Calculated properties

Formula; Case; Method; Remark; Quadrupole coupling C_Q of ⁷¹Ga [MHz]
a-InGaZnO4 (cooling rate 270 K/ps); "Ga atom (bonded to 4 O; 3.55 Å from the defect) at an O vacancy (charge 0; the missing O was bonded to 2 In, 1 Ga and 1 Zn; nearest metals Zn at 1.8 Å, In at 1.9 Å, In at 2.7 Å, Ga at 3.3 Å and Ga at 3.5 Å)"; LAK on r2SCAN geometries; "such values missed their lab check; a learned potential made the glass; includes a lasting rearrangement of the glass"; -8.8